transition-state theory on r2SCAN+rVV10 gives the reaction Hf-O + CH3OH → Hf-OCH3 + H-O of one molecule with one Hf-O bond in glassy HfSiO4 (at one 2 Å bond picked for a low transition state, with the attacked Hf bonded to 6 O, and the leaving O to 1 Si and 1 Hf at an angle of 164° to the bond) (remark: not checked against measurements; a learned potential made the glass; other bonds change too; may be several orders of magnitude too high; the search is unsure in glasses with a metal; no tunnelling or back reaction) a log10 of the rate per bond in s⁻¹ (in equilibrium with the gas at 1 bar, 25 °C) of 8.9.
rev-vdW-DF2 predicts that the band of the antisymmetric Hf-Cl stretch of Cl bonded to Hf (mixed with the Hf-N stretch of NH2 bonded to Hf and Si; one mode per cell) at the reacting site after the step N-H* + HfCl4 → N-HfCl3* + HCl on NH2/NH-terminated amorphous Si3N4 (4.3 NH2/nm², 4.3 NH/nm²) (1.2 nm² cell) (remark: not checked against measurements; one small patch, and a learned potential made the glass; the product may have lower forms; less sure, as it couples to atoms that were held) has an infrared intensity (per cell, field normal to the surface) of 14 km/mol.
r2SCAN+rVV10 predicts that an unsupported 6-cation-layer HfO2 (001) slab cleaved from the monoclinic P21/c phase (2×1 cell, bare, doped with 1 Al for Hf and 1 F for O per 53 Å² cell, dopants in the middle layers) (remark: not checked against measurements) has a mean change on doping in the bond vectors of cation layer 1 (counted from the surface, mean of both faces) of 0.03 Å, a mean change on doping in the bond vectors of cation layer 2 (counted from the surface, mean of both faces) of 0.06 Å and a mean change on doping in the bond vectors of cation layer 3 (counted from the surface, mean of both faces) of 0.14 Å.
r2SCAN+rVV10//rev-vdW-DF2 predicts that the reaction IrO(CH2CHCHCH2)* → Ir(CH2CHCHCH2)* + O* on Ir(100) (remark: this method puts whole depositions too far uphill) has a reaction energy (each species adsorbed separately) of -0.21 eV.
r2SCAN on HSE06 geometries gives a Mn_La center in hexagonal La2O3 (P-3m1, no. 164) (charge 0, spin 2, about C1 symmetry, nucleus: O with 1 Mn at 1.93 Å and 4 La at 2.72 to 2.89 Å, 1.93 Å from the atom with the most spin) a quadrupole coupling eQVzz/h of ¹⁷O of -3.42 MHz and a net spin on the atom (in its Voronoi cell) of 0.040 electrons.
HSE06 gives F on O's site next to a vacancy of O in ZrSiO4 (I41/amd) (charge -2, spin 1/2, about Cs symmetry, nucleus: O with 1 Si at 1.63 Å and 2 Zr at 2.06 to 2.34 Å, 2.34 Å from the atom with the most spin, mean of 2 alike) an isotropic ¹⁷O hyperfine coupling a of -0.58 MHz, an axial ¹⁷O hyperfine coupling b (A∥ = a + 2b) of -2.21 MHz, a quadrupole coupling eQVzz/h of ¹⁷O of -3.47 MHz, a field-gradient asymmetry η of 0.68, a net spin on the atom (in its Voronoi cell) of 0.020 electrons and a net p spin on the atom (in its PAW sphere) of 0.006 electrons.
LAK on r2SCAN geometries gives an H atom (neighbours Ga at 1.58 Å (which has 2 O), Ga at 1.90 Å (4 O); nearest O at 2.23 and 2.49 Å) at an O vacancy with one H 2.3 Å away (charge -1; as H on metal; the missing O was bonded to 3 Ga; the metals nearest to the vacant site are Ga at 1.0 Å, Ga at 1.7 Å, Ga at 3.0 Å, Ga at 3.5 Å and Ga at 3.6 Å) in non-crystalline Ga2O3 (remark: such values missed their lab check, which had only other elements; a learned potential made the glass; metals trap two of the electrons; includes a lasting rearrangement of the glass) a quadrupole coupling C_Q of ²H of 0.095 MHz and a field-gradient asymmetry η of 0.13.
HSE06 predicts that Zn replacing Hf near the interface of an amorphous HfO2 layer on amorphous InGaZnO4 (1.3 Å into the amorphous HfO2 from interface 2, at a site bonded to 6 O) (remark: one site in one model; includes a wider rearrangement of the stack; involves a charge at which the stack's own anions bond to each other; this method missed its lab check) has an effective correlation energy U (charge +1) of -0.25 eV, an effective correlation energy U (charge 0) of 0.86 eV and an effective correlation energy U (charge -1) of -0.53 eV.
HSE06 ΔSCF on r2SCAN+rVV10 geometries gives a Cl atom (bonded to Ti; one of 4 alike) of intact adsorbed TiCl4 on (10-10)-oriented AlN whose outermost Al atoms each carry one OH and whose outermost N atoms each carry one H (coverage 1.08 per nm²) (remark: not checked against measurements; the surface is metastable, as it has a lower form) a core-level Cl 2p3/2 binding-energy shift (relative to Cl bonded to Ti in gaseous TiCl4) of -3.03 eV.
r2SCAN gives polar orthorhombic (Pca21) Hf0.5Zr0.5O2 with Be on 3.12% of the cation sites and compensating vacancies on 1.56% of the O sites (clamped to the polar phase's (001) plane at -2% biaxial strain, in its own lowest orientation, one quasi-random Zr16Hf15BeO63 cell) (remark: not checked against measurements) a shortest edge of the pseudocubic cell of 4.948 Å, a middle edge of the pseudocubic cell of 5.156 Å and a longest edge of the pseudocubic cell of 5.285 Å.
rev-vdW-DF2 predicts that an ordered monolayer of the alkyne C20H38 (R-C≡CH → RCC* + ½ H2, R = octadecyl) on pristine (110) facet of Ta (5.21 molecules per nm², 2 per cell) (remark: this kind of calculation missed its lab check; such changes were mostly too negative) has a change in work function on coating of -0.94 eV.
LAK on r2SCAN geometries predicts that a Zn atom (bonded to 4 O at 1.91 to 2.07 Å) in amorphous In-Ga-Zn-O (In:Ga:Zn = 2:1:3) (defect-free, quenched sample 3) (remark: such values missed their lab check; a learned potential made the glass; the sign means little, as η is near 1) has a quadrupole coupling C_Q of ⁶⁷Zn of 19.0 MHz.